DFT results

Crystal & Symmetry & System & Method & Surface energy [J/m²] \\
\hline
(010)-oriented TiNiGe surface & #62 & 5.6 Å thick & DFT-PBE & 2.16 \\